| Formula | Space group | Theory | E_f [eV per atom] |
|---|---|---|---|
| CeS3 | Cmcm, orthorhombic | r²SCAN+rVV10 | -1.56 |
| Cu5Ni5Y2 | Pmmm, orthorhombic | r2SCAN | -0.25 |